Simulation summary

According to SevenNet-0 (machine-learned potential), neutral C on the N site (CN) (site 2 of 2) in rhombohedral Ti4CN3 [R-3m] (32-atom supercell, elemental reference states) has an E_form of 1.4 eV.
At the DFT (PBE) level, a (110)-oriented surface of cubic lithium platinum antimonide Li2PtSb [F-43m] (4.5 Å thick) shows a mean distance to the closest neighbouring atom of 2.594 Å, a slab thickness d between the centres of the outermost atoms of 2.655 Å and a shortest nearest-neighbor distance of 2.553 Å.
At the PET-OMat-S (machine-learned potential) level, a (110)-oriented surface of half-Heusler titanium cobalt antimonide (12.5 Å thick) shows a surface energy σ of 1.7 J m⁻².
At the revTPSS level, a (100)-oriented surface of tetragonal InAl2PAs2 [I-4m2] (8.1 Å thick) shows an IP of 5.2 eV.
According to DFT (PBE), a (010)-oriented surface of monoclinic Al4P3As [Cm] (9.8 Å thick) (remark: doubtful: it includes the strain energy of another functional's geometry) has a surface energy σ of 0.9 J m⁻².
At the DFT (PBEsol) level, hexagonal intermetallic YAuMg [P-62m] shows an electronic DOS in a window of about ±0.4 eV centered on the Fermi energy of 0.799 states/eV per atom.
At the DFT (PBEsol) level, a neutral Ta-site vacancy (VTa) (site 1 of 3) in trigonal Ta3NbSi4C8 [P3m1] (48-atom supercell, elemental reference states) (remark: doubtful: it includes the strain energy of another functional's geometry) shows an E_form of 4.9 eV.
At the EAM (force field) level, tetragonal intermetallic Co5Pt4Pd [P4/mmm] shows a VRH shear modulus G of 66.32 GPa, an aggregate Young's modulus Y (VRH) of 181.2 GPa, an elastic stiffness coefficient c11 of 334.2 GPa, an elastic stiffness coefficient c12 of 153.5 GPa, an elastic stiffness coefficient c13 of 201.3 GPa and an elastic stiffness coefficient c33 of 252.5 GPa.
According to EAM (force field), cubic intermetallic Ag3Pt [Pm-3m] has a VRH shear modulus G of 44.21 GPa, an aggregate Young's modulus Y (VRH) of 120.1 GPa, an enthalpy of mixing ΔH_mix with respect to pure Fm-3m platinum and Fm-3m silver of 239.8 meV atom⁻¹, a Poisson's ratio (Hill) of 0.358, a longitudinal sound velocity vl (polycrystalline) of 3.849 km/s and a transverse acoustic velocity vT in polycrystalline form of 1.809 km/s.
At the DFT (PBE) level, the (100) surface of Na3HF2 [C2/m] (10.0 Å film) shows a surface energy σ of 0.5 J m⁻².
According to SevenNet-0 (machine-learned potential), a neutral Ti vacancy (site 1 of 3) in Ba2SrTi3O9 [P4mm] (30-atom cell, from the pure elements) has an E_form of 14.0 eV.
At the HSE06+D3(BJ)-ATM level, neutral Al on the Y site (AlY) in orthorhombic YAlO3 (yttrium orthoaluminate) [Pnma] (supercell of 40 atoms) shows a theoretical largest energy gap near the Fermi level of 6.827 eV and a theoretical highest occupied to lowest unoccupied eigenvalue gap of 6.827 eV.